Computed values

[OFR2] MgNi2In4 in R-3m: density of states within about 0.2 eV of the Fermi level = 0.473 states/eV per atom
[r²SCAN] Ge2C in P21, neutral C vacancy (site 2 of 2), 24-atom cell (remark: doubtful: the result may have an error that comes from the set-up or the analysis): mean outward shift of the defect site's first shell of neighbours = -0.092 Å